DFT results

HISS+SOC run on InGa3P3Sb (P3m1), (11-20) surface, 4.0 Å film finished: computed minimum direct band gap = 2.628 eV
HSE06+D3(BJ) run on GeC (P2/m, #10), 2D sheet, 3 layers finished: computed minimum direct band gap = 1.282 eV
HSE run on Cs2UO4 (I4/mmm, #139), (100) surface, 6.6 Å film finished: computed minimum direct band gap = 2.621 eV
HSE run on MgCdHgS3 (Imm2, #44), (010) surface, 8.2 Å film finished: computed minimum direct band gap = 2.430 eV
sX-LDA run on Cs2AgIrCl6 (Fm-3m, #225), (110) surface, 14.2 Å film finished: computed minimum direct band gap = 1.737 eV
HSEsol+SOC run on CdHg2Zn2S5 (R3m, #160), (11-20) surface, 6.0 Å film finished: computed minimum direct band gap = 2.429 eV
LDA run on Pb2SnS2Se (P-3m1), (11-20) surface, 8.4 Å film finished: computed minimum direct band gap = 1.106 eV
PBEsol+D3(BJ) run on SbInSeTe2 (R3m, #160) (remark: doubtful: the gap is so narrow that the bands may be crossed or inverted) finished: computed minimum direct band gap = 0.210 eV
sX-LDA run on Ag2HgSI2 (Cmc21, #36), (100) surface, 20.3 Å film finished: computed minimum direct band gap = 2.271 eV
HSE run on beta-LaS2, (100) surface, 4.0 Å film (remark: doubtful: the cells may differ in a second way, such as a distortion that only some of them made, so their differences needn't come from the stated change) finished: computed minimum direct band gap = 4.003 eV
HSE run on Ga2Ge2O7 (P21/c, #14), (010) surface, 14.6 Å film finished: computed minimum direct band gap = 3.893 eV
HSE12s run on AlBN2 (P-4m2, #115), (100) surface, 4.2 Å film finished: computed minimum direct band gap = 2.512 eV